LuAlSi [Cmcm]
functional: optB86b-vdW
formation enthalpy: -0.61 eV per atom

ordered In₀.₂₅Ga₀.₂₅Al₀.₅P₀.₅Sb₀.₅ [P2], +2.4% biaxial strain in the (001) plane
functional: GGA-PBEsol
calculated bandgap: 0.15 eV